Computed values

Calculations on a shorted capacitor of polar (Pca21) Hf0.5Zr0.5O2 (001) between Si-ended CoSi2(001) electrodes (8 cation planes thick, ordered alloy, fluorite-type CoSi2 strained to fit the film, abrupt single-domain model, polarization counted from cubic fluorite, with 1 O added for each outermost cation at its top interface, polarized toward the top interface, at the interface that the polarization points toward) with r²SCAN+rVV10 (remark: not checked against measurements; the electrode is strained by up to 5.1%; an electrode reconstructed) yield a surface density of contacts between the film's O and the electrode's Si of 15.1 per nm², a shortest O(film)–Si(electrode) distance of 1.70 angstrom, an average O–Si contact length (O in the film, Si in the electrode) of 1.72 angstrom, a surface density of contacts between the film's Hf and the electrode's Si of 15.1 per nm², a shortest Hf(film)–Si(electrode) distance of 3.30 angstrom and an average Hf–Si contact length (Hf in the film, Si in the electrode) of 3.32 angstrom.